Calculated properties

Within HSE06, a Cu atom occupying a Zn lattice site (next to 8 Zn) in YScZn₆ in P4/mmm (1 of 24 replaced) is found to have a substitution energy of -0.06 eV.

A N atom occupying a C lattice site in Sc₃C₂ in P-3m1 (1 of 14 replaced) was studied in PBEsol, where its substitution energy equals -3.19 eV.